Calculated properties

formula	space group	case	method	remark	calculated band gap [eV]
LiTaS3	Pnma	+3% biaxial strain in the (010) plane	rSCAN	-	1.17
Ge1 Mo1 Si2 Ti4	Imm2	-	OFR2	-	0.00
Ga5 In2 P1 Sb6	R3m	+3.6% strain applied along the [0001] axis	HSE06	-	0.00
Ge2 W1 Zr2	P4/mbm	-	HSE12s	-	0.00
Ge1 Se1 Sn1 Te1	R3m	-	r²SCAN	-	0.30
Cr2Co2C	R-3m	-	r²SCAN	-	0.00
Cl4 La3 Nd1 Te4	Pmm2	-	B3PW91	-	1.47
Ba3 Ir4 La1 Ta4	I4mm	-	SG4	-	0.00
Pb2TiO4	I4/mmm	at 12 GPa	GW (G0W0@PBEsol)	-	2.13
SrMoS3	Pm-3m	at 1.5 GPa	PBEsol	-	0.00
C4HN5	P21/c	+1% strain applied along the [100] axis	DD-RSH-CAM	-	7.07
As1 Pb2 Sb3 Sn2	C2/m	-	HSE06	-	0.00
NbRhCo4	F-43m	spins tetrahedral	LDA	-	0.00
P4SO6	P21/c	-	HSE06+D3(BJ)	-	4.60
Cu2 Sc3 Zn1	P4/mmm	-	HSE06	-	0.00
C4H7N3Se2	P21/c	-	DD-RSH-CAM	doubtful: the cells may differ in a second way, such as a distortion that only some of them made, so their differences needn't come from the stated change	3.04
Ga2Al4P5As	Cm	+3% biaxial strain in the (001) plane, other dimensions held	HSE06@PBE	-	2.13
Zn4S2SeTe	Pm	-1.6% biaxial strain in the (001) plane	evGW0@r2SCAN	-	2.02
Ag1 Ca2 S4 Sc1	P2/m	-	PBEsol	-	0.33
Al2 In3 N7 Sc2	I4mm	at the lattice parameters of Sc2In3Ga2N7	GW (G0W0@r2SCAN)	-	1.19
Cu1 Hf1 Pb1	P63/mmc	-	PBEsol	-	0.00
C10H9NO2	P21	under 1 GPa	HSE06+D3(BJ)	-	3.77
Hf3 N8 Si3	R3	-	HSE06	-	3.65
Po1 S2 Sn6 Te3	C2/m	[010] axis strained by +2.25%, remaining dimensions unchanged	PBEsol	-	0.00